Simulation summary

Calculations on the LaCl2(AsH3) + Cl⁻ channel of DEA to gaseous LaCl3(AsH3) with CCSD(T)//ωB97X-D3(BJ) (remark: not checked against measurements) yield an Eth (thermochemical, 0 K) of 2.00 eV. Calculations on gaseous SbO⁺ (singlet, cation of: antimony monoxide) with ωB97X-D3(BJ) yield a Sb Hirshfeld charge of 1.22 e and an O Hirshfeld charge of -0.22 e. Calculations on the breaking of the gallium–oxygen bond by HF in water in the Ga(OH)2(H2O)–OSn(OH)3 cluster model of indium, gallium, zinc or tin oxide (for example IGZO or ITO) (1 M etchant, 3 more waters treated explicitly, bond from the metal to the incoming group forms first) with r2SCAN-D4/SMD//B3LYP-D4 (remark: this method missed its lab check; the change with temperature is unreliable; the metal has fewer neighbors than in many solids, so may react far more easily than its film; the metal may hold too few waters; ωB97M-V's barriers on metals are below measured ones; forms with a further bridge, which can be much lower, were left out) yield a common logarithm of the transition-state theory (TST) rate per bond per second in 1 molar etchant at 80 °C of 6.0. Calculations on an O atom (bonded to 1 In and 3 Ga at 1.90 to 2.36 Å) in In-Ga-Zn oxide (amorphous, 4:2:3 metal atomic ratio) (sample 3, generated by quenching, no defect introduced) with r2SCAN meta-GGA (remark: such values missed their lab check; a learned potential made the glass) yield an electric quadrupole coupling constant C_Q of the O-17 nucleus of -2.39 MHz and an electric field gradient asymmetry parameter of 0.50.